HSE06 on r²SCAN geometries run on amorphous-phase InGaZnO4, O atom (bonded to 2 In, 1 Ga and 1 Zn; to 3 In and 1 Zn without the defect; 3.80 Å from the defect) at an O vacancy holding one H (charge -1; as H on metal; the missing O was bonded to 3 In and 1 Zn; nearest metals Zn at 1.5 Å, Zn at 1.7 Å, Zn at 1.8 Å, Zn at 2.4 Å and Zn at 3.2 Å) (remark: such values missed their lab check; a learned potential made the glass; metals trap two of the electrons, and in HSE06 such forms are almost never as stable as charge +1; includes a lasting rearrangement of the glass) finished: quadrupole coupling C_Q of ¹⁷O = 2.55 MHz